When Sc2LuAlO6 (R3) is calculated with PBE, the electron effective mass m* is 2.03 m₀.

We ran WC on MnCoS (F-43m) and found that its D(E) averaged from about 0.2 eV below to about 0.2 eV above EF is 0.615 states/eV per atom, its Fermi velocity averaged over the Fermi surface is 2.495 10⁵ m/s, its electron spin polarization in an energy window around EF is 98.96 % and its maximum local spin moment is 3.207 μB.

When B2 NiSi is calculated with PBE, the ρ_calc is 6.307 g/cm3, the mean nearest-neighbour distance is 2.457 angstrom, the length of lattice vector a is 2.838 angstrom and the d_min(Ni–any atom) is 2.457 angstrom. As measured, NiSi (orthorhombic, Pnma) has a density of 5.92 g/cm³ (theoretical density).

We ran PET-OMat-S (machine-learned potential) on SiSn (P3m1, no. 156) and found that its volume per atom is 28.0 Å3/atom.